bare Pt(111) slab, MoO2Cl2 adsorbed on a full inhibitor layer of aniline (bound by aniline → aniline*; 1.8 per nm²), less one molecule per cell,, 1.67 nm² cell | r²SCAN+rVV10 | closest O···Pt contact, O of the molecule to Pt of the surface: 2.19 angstrom | closest Cl···Pt contact, Cl of the molecule to Pt of the surface: 2.37 angstrom | closest Mo···Pt contact, Mo of the molecule to Pt of the surface: 2.50 angstrom | z(Mo, precursor) − z(top heavy atom, undisturbed layer): -0.4 angstrom | net Bader charge on the adsorbed molecule: -0.52 e